DFT results

The recoil ejection of H from the surface of Si3N4(0001) (β phase, OH coverage: 6.0 nm⁻², NH coverage: 6.0 nm⁻²) (H atom 0.69 Å below the topmost atom, with 1 H-N bond to the surface, recoil along the outward surface normal, 1.50 nm² cell, 0 K) was studied in DFT (r2SCAN), where its length of its H-N bond to the surface (before the kick) equals 1.02 Å, its Bader charge of the kicked H (before the kick) equals 0.48 e and its mean Bader charge of the N bonded to it (before the kick) equals -2.00 e.